Task: estimate the DFT (r2SCAN) result for the (110) surface of ZrNiAu in I4mm (no spin).
Answer: work function 4.26 eV

Task: estimate the HSE06, as a correction to r2SCAN result for the (0001) surface of Sn(SeO4)2 in No. 147 (against: water).
Answer: ionisation energy by HSE06 10.51 eV and electron affinity by HSE06 6.53 eV

Q: What does DFT (r2SCAN) give for Zr8C2N3 in No. 12?
A: The shear modulus is 96 GPa and the Young's modulus is 245 GPa.

Task: estimate the r2SCAN+rVV10 result for Zn2Si2AsP3 in No. 5.
Answer: density 3.81 g/cm³, energy above competing phases 4 meV/atom and cohesive energy 3.70 eV/atom

Q: What does DFT (r2SCAN) give for FeNi in No. 227?
A: The formation energy is -0.01 eV/atom.

Task: estimate the DFT (r2SCAN) result for Ta2VB2 in No. 127.
Answer: net magnetic moment 0.00 μB/atom

Task: estimate the r2SCAN+rVV10 result for Bi2GeO5 in Cmc21.
Answer: mean electron effective mass 0.51 m_e

Task: estimate the DFT (r2SCAN) result for the (10-12) surface of YRh5 in No. 191.
Answer: surface energy 2.09 J/m2

Q: What does DFT (r2SCAN) give for the (130) surface of Ti3GeN in No. 63?
A: The adsorption energy of F by r2SCAN is -2.809 eV.

Q: What does DFT (r2SCAN) give for Sr7Al12HfO24Se2 in No. 8?
A: The shear modulus is 35 GPa and the Young's modulus is 91 GPa.

Q: What does G0W0 from r2SCAN (with r2SCAN's spin-orbit coupling added) give for SrAl4O7 in No. 15?
A: The calculated least direct gap by G0W0 with spin-orbit coupling is 7.01 eV and the calculated excess of the least direct gap over the band gap by G0W0 with spin-orbit coupling is 0.00 eV.

Q: What does r2SCAN with independent particles and HSE06's gap, at 589 nm give for CaFe2O4-type SrIn2O4 (gap: HSE06, wavelength: 589, thickness: 500)?
A: The refractive index at 589 nm, if that lies below the direct gap is 2.02 and the birefringence at 589 nm, if that lies below the direct gap is 0.032.

Task: estimate the r2SCAN+rVV10 result for the (010) surface of Cs2Sb3Te6 in No. 12.
Answer: surface energy 0.19 J/m2

Task: estimate the r2SCAN+rVV10, without spin-orbit coupling, over all directions result for pyrite-type MgSe2 in No. 205.
Answer: mean electron effective mass 0.77 m_e

Task: estimate the DFT (r2SCAN) result for the (110) surface of CoTa2O6 in P42/mnm.
Answer: ionization energy 5.95 eV

Task: estimate the DFT (r2SCAN) result for N_i in Sc4ZrN5 in No. 71.
Answer: binding energy of one added N atom -3.07 eV, volume that one added N atom takes up 10.0 Å³ and change of the cell's net moment with one N atom added 0.00 μB

Task: estimate the HSEsol result for Be8GeSi8Sb15 in C2.
Answer: net magnetic moment 0.00 μB/atom

Task: estimate the r2SCANh result for ordered Zr0.0625Ti0.9375O2 in No. 115.
Answer: net magnetic moment 0.00 μB/atom

Task: estimate the DFT (r2SCAN) result for Cd(C4H4N2)(SCN)2 in No. 12.
Answer: electronic permittivity by r2SCAN 3.05

Task: estimate the DFT (r2SCAN) result for CaMg6Ga2 in R-3m.
Answer: density 2.46 g/cm³, energy above competing phases 159 meV/atom, cohesive energy 2.05 eV/atom and states at Fermi level 0.31 per eV per atom

Task: estimate the DFT (r2SCAN) result for the (201) surface of HfTi4N4 in No. 12.
Answer: work function 3.05 eV

Q: What does DFT-PBEsol give for CuAsTe in No. 62?
A: The bulk modulus is 62 GPa.

Task: estimate the DFT (r2SCAN) result for Fe4Co5 in No. 139.
Answer: net magnetic moment 2.30 μB/atom

Task: estimate the r2SCAN+rVV10 result for CdGaSbS in No. 160.
Answer: calculated least direct gap 0.52 eV

Task: estimate the DFT (r2SCAN) result for ordered Hf0.0625Zr1.9375Ga in No. 42.
Answer: density 7.01 g/cm³, energy above competing phases -1 meV/atom, cohesive energy 5.28 eV/atom and states at Fermi level 0.84 per eV per atom

Task: estimate the r2SCAN+rVV10 result for Ge2Te3 in No. 162.
Answer: density 5.95 g/cm³, energy above competing phases 19 meV/atom, cohesive energy 3.16 eV/atom and states at Fermi level 0.39 per eV per atom

Task: estimate the hybrid DFT (HSE06) result for Pr3Re2O9 in No. 2 (remark: 4f levels left out).
Answer: calculated band gap 1.15 eV

Q: What does DFT (r2SCAN) give for Rb2MgO2 in No. 72?
A: The volume is 18.9 Å³/atom.

Q: What does DFT (r2SCAN) give for BaMg6Ag4 in P-6m2?
A: The net magnetic moment is 0.00 μB/atom.

Task: estimate the hybrid DFT (HSE06) result for (XeF2)(IF5) in No. 87.
Answer: calculated band gap 4.85 eV

Q: What does DFT (r2SCAN) give for HfZnAl in No. 74 (remark: the magnetic order is undecided)?
A: The largest atomic moment is 0.20 μB, the magnetisation is 0.00 T, the size of the spin polarisation at Fermi level is 0.00 % and the lead of parallel spins over the best other order is -3 meV per magnetic atom.

Task: estimate the DFT (r2SCAN) result for CaAcAl in P63/mmc.
Answer: density 4.94 g/cm³, energy above competing phases -12 meV/atom, cohesive energy 3.32 eV/atom and states at Fermi level 0.18 per eV per atom